Calculated properties

crystal; space group; system; functional; remark; result
tetragonal ZrCuGeAs; P4/nmm, no. 129; (100)-oriented surface, d_slab = 3.7 Å; GGA-PBEsol; -; specific surface energy 1.51 J/m2
ZnGeO3; Pnma; Ga substituting for Ge, 1 in 8; WC; doubtful: it includes the strain energy of another functional's geometry; energy of substitution 0.96 eV
cubic Ti3Zn2O; P4132, no. 213; (001)-oriented surface, d_slab = 5.1 Å; HSE; -; electron work function 3.63 eV
monoclinic SrZnC2N4; P21/m, no. 11; neutral Zn vacancy (V(Zn)), 32-atom supercell, elemental reference states; GGA-PBEsol; doubtful; E_f 4.47 eV
trigonal InAl5P3Sb3; P3m1, no. 156; Pb-on-In substitution (Pb(In)), 1 out of 4; r²SCAN; -; computed energy gap between occupied and unoccupied states 0.000 eV
ZrCu3; P63/mmc; (0001) surface, 8.4 Å film; r²SCAN; -; electron work function 4.27 eV
orthorhombic perovskite YGaO3; -; Ge-on-Ga substitution (Ge(Ga)), 1 out of 8; r²SCAN; -; energy of substitution 3.27 eV
monoclinic Sr10Si10O; C2/m, no. 12; neutral Si vacancy (V(Si)) (6-fold site), 42-atom simulation cell; r²SCAN; -; "average outward displacement of the defect's nearest neighbors -0.037 Å; largest atomic shift in the host crystal 0.165 Å"
orthorhombic BaCrO4; Cmcm, no. 63; (001)-oriented surface, d_slab = 11.9 Å; LDA+U; doubtful: it includes the strain energy of another functional's geometry; specific surface energy 0.34 J/m2
orthorhombic AgNi2GaF8; Cmmm, no. 65; neutral F vacancy (V(F)) (4-fold site), 24-atom simulation cell; PBEsol+DMFT; -; "largest long-lived d-shell local moment in the paramagnetic state 1.944 μ_B; largest unscreened (instantaneous) d-shell local moment 1.959 μ_B"
orthorhombic TaB; Cmcm, no. 63; vanadium-on-Ta substitution, 1 out of 14; BEEF-vdW; -; density of electronic states g(E) within roughly 0.4 eV on either side of the Fermi level 0.228 states/eV per atom
rhombohedral KLuO2; R-3m, no. 166; (11-20)-oriented surface, d_slab = 5.0 Å; GGA-PBEsol; -; specific surface energy 1.38 J/m2
orthorhombic NbRu2NiAl2; Amm2, no. 38; (010)-oriented surface, d_slab = 6.3 Å; r²SCAN; -; specific surface energy 2.23 J/m2
CrFe3Sb4; P-3m1; (10-10) surface, 3.4 Å film; HSE; -; "density of electronic states g(E) within roughly 0.2 eV on either side of the Fermi level 0.211 states/eV per atom; spin polarization ratio near the Fermi energy -11.81 %; maximum site-projected spin moment 4.007 μ_B"
Sn4PbGe3Se2Te6; Pm; -; GGA-PBEsol; -; energy relative to the composition-weighted average of Sn2Ge2SeTe3 and Sn2Pb2SeTe3 in their R3m forms 4.248 meV/atom
tetragonal Sc3AuAl2; P4/mmm, no. 123; -; GGA-PBEsol; -; "elastic stiffness c33 113.5 GPa; elastic stiffness c44 72.35 GPa; Hill-averaged Poisson ratio 0.301"
Ti2AlN; P63/mmc; Mo substituting for Al, 1 in 8; HSE12; -; density of electronic states g(E) within roughly 0.4 eV on either side of the Fermi level 0.267 states/eV per atom
Tl2ZnF4; I4/mmm; (001) surface, 13.8 Å film; GGA-PBEsol; -; specific surface energy 0.09 J/m2
orthorhombic ordered PtGe0.5Sn0.5; Pmmn, no. 59; (100)-oriented surface, d_slab = 7.9 Å; GGA-PBEsol; doubtful; density of electronic states g(E) within roughly 0.2 eV on either side of the Fermi level 0.480 states/eV per atom
tetragonal ScFe4P2; P42/mnm, no. 136; (001)-oriented surface, d_slab = 8.8 Å; HISS; -; "density of electronic states g(E) within roughly 0.2 eV on either side of the Fermi level 0.206 states/eV per atom; spin polarization ratio near the Fermi energy -48.75 %; maximum site-projected spin moment 2.997 μ_B"
In8P3As5; R3m; neutral In vacancy (site 3 of 8), 48-atom cell, from the pure elements; GGA-PBEsol; doubtful; E_f 4.19 eV
chalcopyrite ZnSnAs2; -; Pt-on-Sn substitution (Pt(Sn)), 1 out of 8; MACE-MPA-0 (machine-learned potential); -; energy of substitution 0.57 eV
rhombohedral ordered CdHf0.5Ti0.5O3; R3, no. 146; -; GGA-PBEsol; -; formation energy per atom -2.48 eV per atom
monoclinic TaMo; C2/m, no. 12; (100)-oriented surface, d_slab = 15.9 Å; MS0; -; electron work function 3.87 eV